At the GGA-PBEsol level, AlCoFe2 (space group F-43m) shows a density of states within about 0.4 eV of the Fermi level of 0.838 states/eV per atom and a largest spin moment on one atom of 2.515 μB.